An arsenic dopant on a silicon site adjacent to a vanadium dopant on a silicon site in 4H-silicon carbide [P6<sub>3</sub>mc, No. 186] (4H polytype, charge 0, spin 1, on the hexagonal site of Si and the quasi-cubic site of Si, about Cs symmetry, nucleus: C with 2 Si at 1.86 Å, 1 As at 1.89 Å and 1 V at 2.07 Å, 2.07 Å from the atom with the most spin) was studied in HSE06, where its carbon-13 contact hyperfine coupling equals -14.9 MHz, its axial component b of the carbon-13 hyperfine tensor (A∥ = a + 2b) equals 0.84 MHz, its Voronoi spin population of the atom equals 0.007 electrons, its net s-electron spin within the atom's projector augmented-wave sphere equals -0.005 electrons and its PAW-sphere p spin population of the atom equals -0.019 electrons.